DFT results

r²SCAN gives Ti3RhPt2 [P4/mmm] a mean atomic volume of 15.1 Å³/atom.
mBEEF predicts that the N_{O} defect (site 4 of 5) in Ta2TiO6 [C2/m] (8.33% N doping) has a near-Fermi-level density of states (DOS, window half-width ≈ 0.4 eV) of 0.270 states/eV per atom, a spin polarization around the Fermi energy of 58.58 %, a net spin magnetic moment per cell of 2.984 Bohr magnetons and a maximum local spin moment of 0.979 Bohr magnetons.
DFT-LDA predicts that Ta2WMoS8 [Imm2] has a near-Fermi-level density of states (DOS, window half-width ≈ 0.4 eV) of 0.350 states/eV per atom.
GGA-PBEsol predicts that Cs2RbScF6 [Fm-3m] has a calculated bandgap energy of 6.72 eV.
HSE predicts that the neutral V_{Se} defect (next to 3 Ag, 1 As and 2 Sn) in Ag2SnAsSe4 [P1] (calculated in a cell of 32 atoms) has a near-Fermi-level density of states (DOS, window half-width ≈ 0.4 eV) of 0.225 states/eV per atom.
r²SCAN gives the neutral W_{Ti} defect in TiNbWAl [F-43m] (vs. pure elements, 32 atoms/cell) a defect formation enthalpy ΔH_f of 1.40 eV.
WC gives Ba5CaMg4 [P4/mmm] a near-Fermi-level density of states (DOS, window half-width ≈ 0.4 eV) of 0.980 states/eV per atom.
r²SCAN predicts that the NaCa3Bi2H (100) surface [Immm] (11.5 Å thin film) has a work function of 3.37 eV.
GFN1-xTB (tight binding) predicts that CaTi2O4 [Cmcm] has a near-Fermi-level density of states (DOS, window half-width ≈ 0.4 eV) of 0.851 states/eV per atom.
GGA-PBEsol gives TiTa2NbO8 [Pmm2] an E_f of -2.66 eV/atom.
r2SCAN+D3(BJ) gives a neutral Zr-on-Mo antisite in Zr2WMoC4 [P2/m] (32-atom cell) a near-Fermi-level density of states (DOS, window half-width ≈ 0.4 eV) of 0.293 states/eV per atom.
r²SCAN predicts that the In_{Ir} defect (site 1 of 3) in La2Ir4NiGe3 [P-4m2] (1 in every 12 substituted) has a near-Fermi-level density of states (DOS, window half-width ≈ 0.4 eV) of 0.673 states/eV per atom.
r²SCAN predicts that the Ca4Ag2InGa (11-20) surface [R-3m] (10.4 Å thin film) has a work function of 3.16 eV.
r²SCAN predicts that a freestanding sheet of antimony selenide has an ionization potential of 5.14 eV.
PBEsol+DMFT predicts that Co3SiGe2 [P-3m1] has a maximum long-time d-shell magnetic moment in the paramagnetic phase of 0.326 Bohr magnetons, an instantaneous d-shell moment (maximum over sites) of 1.358 Bohr magnetons and a quasiparticle mass enhancement of 1.520.
HISS predicts that a (100) film of Ti2C (about 10 Å thick, with Ta for the outermost Ti) has a calculated bandgap energy of 0.00 eV.